Simulation summary

| crystal | space group | method | ρ_calc [g/cc] | energy above the lowest-energy combination of other phases [meV atom⁻¹] | cohesive energy E_c [eV per atom] | density of states at the Fermi level [per eV per atom] |
|---|---|---|---|---|---|---|
| Hf₃B₂C₂ | R-3m | r2SCAN | 12.09 | 36 | 7.71 | 0.15 |